Computed values

a near-interfacial As-centered dangling bond in Al₂O₃-on-In₀.₅Ga₀.₅As(110) (back-bond atoms: 2 Ga, 1 In) (lower In₀.₅Ga₀.₅As (110) face against Al₂O₃, interface 2, 1.0 Å into In₀.₅Ga₀.₅As) was studied in HSE06 hybrid DFT (remark: one site in one model; one charge is only metastable; this method failed its lab check on Si and SiC), where its 0/-1 CTL relative to the In₀.₅Ga₀.₅As VBM equals -0.12 eV.